[GGA-PBEsol] AuAg2Sn [P4/mmm]: near-Fermi-level density of states (DOS, window half-width ≈ 0.4 eV) = 0.307 states/eV per atom
[GGA-PBEsol] Pt3CuAl2 intermetallic [No. 123], neutral Cu vacancy (V_Cu), cell size N_atoms = 24: near-Fermi-level density of states (DOS, window half-width ≈ 0.4 eV) = 0.308 states/eV per atom